Computed values

r2SCAN predicts that Zr at the Σ13 (31-40)[0001] symmetric tilt grain boundary in hcp Ru (solute on the Ru site 2.5 Å away from the interface plane, boundary area of 0.83 nm² per solute atom) (remark: this method missed its lab check) has an E_seg vs. substitutional solute in bulk Ru (E_seg < 0: segregation favored) of -1.00 eV.